First-principles data

Q: What does optB88-vdW give for Lu$_{2}$IClBr$_{4}$ in #1 (remark: doubtful: it includes the strain energy of another functional's geometry)?
A: The enthalpy of formation is -2.15 eV/atom.

Experiment gives unstrained MgSe (halite type, Fm-3m) a refractive index of 2.48 (at 589 nm). Experiment gives unstrained MgSe (rock-salt, Fm-3m) an electronic permittivity of 5.95.
Q: What does r2SCAN give for wurtzite MgSe in P63mc (+2% biaxial strain in the (0001) plane, other dimensions held)?
A: The lowest zone-centre optic mode frequency (negative when imaginary) is 64.23 cm^-1, the relative permittivity ε$_{r}$ (electronic contribution, averaged over directions) is 4.231, the zero-frequency electronic refractive index (directional average) is 2.057 and the birefringence n$_{∥}$ − n$_{⊥}$ relative to the optic axis is 0.022.

Task: estimate the HSE06+BSE result for ZnV$_{2}$O$_{6}$ (zinc metavanadate) in #38 ((001) in-plane biaxial strain of +2%).
Answer: ground-state direct-exciton binding energy 1.422 eV and spectral position of the lowest-energy bright exciton 2.222 eV

Task: estimate the rev-vdW-DF2 result for Al$_{5}$N$_{2}$P$_{3}$ in #160.
Answer: calculated electronic band gap 0.00 eV

In experiments on unstrained Bi2Ti4O11 (C2/c), the density is 6.1 g/cm³ (single crystal, pycnometric).
Task: estimate the HSE06 result for β-bismuth tetratitanate (-1% uniaxial strain parallel to [010]).
Answer: lattice parameter a 14.77 Å, lattice parameter b 3.723 Å, c 10.20 Å, crystal density 6.336 g cm⁻³, mean nearest-neighbour distance 1.931 Å and shortest Ti nearest-neighbour distance 1.782 Å

Q: What does r2SCAN give for AgIrTi$_{4}$ in #123 (pressurized to 2 GPa)?
A: The mean density of states in a window of roughly ±0.2 eV centred on E$_{F}$ is 0.490 states/eV per atom.

In the lab, Al2SiO5 (sillimanite, Pnma) shows a formation enthalpy of -623.7 kcal/mol (298 K).
Task: estimate the WC result for Al$_{2}$SiO$_{5}$ in #63 (remark: doubtful: it includes the strain energy of another functional's geometry).
Answer: enthalpy of formation -2.89 eV/atom

Q: What does rev-vdW-DF2 give for GaIn$_{2}$N$_{2}$As in #156 (applied [1$\bar{1}$00]–[11$\bar{2}$0] shear of +4.5%)?
A: The mean density of states in a window of roughly ±0.2 eV centred on E$_{F}$ is 0.106 states/eV per atom, the strain energy per atom is 5.456 meV per atom and the shear stress is 1.991 GPa.

Q: What does r2SCAN give for HfNbGe2 in R-3m?
A: The enthalpy of formation is -0.42 eV/atom.

Task: estimate the HSE12s result for Ga$_{2}$NiZr$_{6}$ in #189 (pressurized to 6 GPa) (remark: without LO-TO splitting).
Answer: highest Γ-point phonon frequency 240 cm^-1

Q: What does HSE06+BSE give for Ra3SrSe4 in Cmmm?
A: The n(589 nm) with excitonic effects is 2.549.

Q: What does r2SCAN give for Al$_{5}$P$_{2}$AsSb$_{2}$ in #160?
A: The crystal density is 3.510 g cm⁻³, the mean nearest-neighbour distance is 2.467 Å, the lattice parameter a is 4.095 Å and the mean Al-site bond distance (CN = 4) is 2.514 Å.

Q: What does HSE06 give for SnGe$_{2}$ in #164 ((0001) in-plane biaxial strain of +0.5%)?
A: The mean density of states in a window of roughly ±0.2 eV centred on E$_{F}$ is 0.034 states/eV per atom, the strain energy per atom is 0.568 meV per atom and the average in-plane stress (tensile positive) is 0.659 GPa.

Q: What does HSE06 give for AlNiPtHf in #216?
A: The mean density of states in a window of roughly ±0.2 eV centred on E$_{F}$ is 0.459 states/eV per atom and the Fermi-surface average of v$_{F}$ is 5.433 10⁵ m/s.

Q: What does vdW-DF-cx give for Sn$_{3}$Mg in #221?
A: The calculated electronic band gap is 0.00 eV.

Q: What does LDA give for trigonal BaSi2 in P-3m1 (-0.75% biaxial strain in the (11-20) plane) (remark: doubtful)?
A: The directionally averaged resistivity–mean free path product is 23.80 10⁻¹⁶ Ω m².

Q: What does PBEsol give for Rh3In4 in R-3m?
A: The enthalpy of formation is -0.40 eV/atom.

Q: What does PBEsol give for half-Heusler SnRhTa ((001) in-plane biaxial strain of +4.5%, no out-of-plane cell relaxation)?
A: The strain energy per atom is 86.79 meV per atom and the average in-plane stress (tensile positive) is 14.71 GPa.

Task: estimate the PBEsol result for K2LiScI2Br4 in I4/m (-0.75% biaxial strain in the (110) plane).
Answer: lowest zone-centre optic mode frequency (negative when imaginary) 15.23 cm^-1, relative permittivity ε$_{r}$ (electronic contribution, averaged over directions) 3.919 and zero-frequency electronic refractive index (directional average) 1.980

Q: What does r2SCAN give for ZrHfY$_{2}$N$_{2}$O$_{4}$ in #5?
A: The lowest zone-centre optic mode frequency (negative when imaginary) is 53.43 cm^-1, the relative permittivity ε$_{r}$ (electronic contribution, averaged over directions) is 5.502 and the zero-frequency electronic refractive index (directional average) is 2.346.

Q: What does PBEsol give for Sn4Si3C in P3m1?
A: The elastic stiffness constant C$_{33}$ is 156.8 GPa, the elastic stiffness constant C$_{44}$ is 31.31 GPa, the Poisson's ratio ν$_{H}$ in the Hill approximation is 0.276, the Vickers hardness H$_{V}$ from an empirical formula is 5.443 GPa, the v$_{L}$ (polycrystal) is 4.864 km s⁻¹ and the speed of sound (shear waves, polycrystal) is 2.706 km s⁻¹.

Q: What does r²SCAN+D4 give for ordered InP$_{0.8}$Sb$_{0.2}$ in #44?
A: The electron effective mass is 0.05 mₑ.

Task: estimate the LDA result for Ga3BiSeTe5 in Cm.
Answer: volume 29.1 A^3/atom

Q: What does OFR2 give for CaGeAs$_{2}$ in #122?
A: The electron effective mass is 0.43 mₑ.